formula; symmetry; case; method; remark; ⁶⁹Ga isotropic hyperfine coupling [MHz]; b(⁶⁹Ga) (axial hf term, A∥ = a + 2b) [MHz]
wurtzite GaN; P63mc; interstitial F, charge 0, spin 1/2, about Cs symmetry, nucleus: Ga with 4 N at 1.95 Å, 1.95 Å from the atom with the most spin, mean of 2 alike; PBEsol on HSE06 geometries; "this charge is never the stable one; the isotropic part lacks core polarization"; -61.2; -1.19
InGaZnO4; P2/m; V_In-H_i, Ga and Zn ordered in rows, charge -1, spin 1/2, on the In site with 6 O at a mean 2.19 Å, about Cs symmetry, nucleus: Ga with 5 O at 1.87 to 2.20 Å, 4.63 Å from the atom with the most spin, mean of 2 alike; DD-PBE0 on HSE06 geometries; the isotropic part lacks core polarization; -2.84; 0.28
monoclinic Ga2O3; -; F_O-V_Ga, charge 0, spin 1, on the Ga site with 4 O at a mean 1.84 Å and the O site with 3 Ga at a mean 1.91 Å, about C1 symmetry, nucleus: Ga with 4 O at 1.83 to 1.87 Å, 3.53 Å from the atom with the most spin; r²SCAN on HSE06 geometries; "the isotropic part lacks core polarization; in a test radical the isotropic part was over 25% off the all-electron value"; -27.9; 0.67